First-principles data

GaAl2N3 in P3m1, trigonal was studied in PBEsol, where its crystal density equals 4.255 g/cm3, its mean nearest-neighbor separation equals 1.901 Å, its cell parameter a equals 3.124 Å, its lattice parameter c equals 7.650 Å and its average distance from the Ga site to its 4 nearest neighbors equals 1.936 Å.
In2GaAlS6 in P-6m2, hexagonal (under 2 GPa pressure) was studied in PET-OMAD-S (machine-learned potential) (remark: without LO-TO splitting), where its top zone-centre optical mode equals 461 cm-1.
Within HSE06, ordered Rb0.5Li0.5Te in P6_3/mmc, hexagonal (under 1.5 GPa pressure) is found to have a calculated band-gap energy of 0.5 eV.
Within r²SCAN, a sheet of MgCl2 is found to have a ΔE_f of -2.1 eV/atom.
ordered NiGe0.5Si0.5 in Pmn2_1, orthorhombic was studied in PET-OMat-S (machine-learned potential), where its average volume per atom equals 13 Å3/atom.
Within SevenNet-l3i5+D3(BJ) (machine-learned potential), SrCaSn2O6 in P4/mmm, tetragonal is found to have a ΔE_f of -2.2 eV/atom.
Within PBE, HfTaC2 in P-4m2, tetragonal (biaxially strained by -2% in the (100) plane) is found to have an electronic DOS in a window of about ±0.2 eV centered on the Fermi energy of 0.327 states/eV per atom and a Fermi-surface average of v_F of 6.024 10⁵ m/s.
Ba2ZrSnO6 in P4/mmm, tetragonal was studied in PBEsol, where its modulus of rigidity (Hill average) equals 96.18 GPa, its Hill Young's modulus E_H equals 240.1 GPa, its elastic tensor component C11 equals 286.9 GPa, its elastic tensor component C12 equals 107.4 GPa and its elastic tensor component C13 equals 85.19 GPa.